Calculated properties

Fe3Ni3O8 (space group Imm2), +1.6% uniaxial strain along [001] by PBEsol (remark: doubtful) → magnetic moment 0.43 Bohr magnetons per atom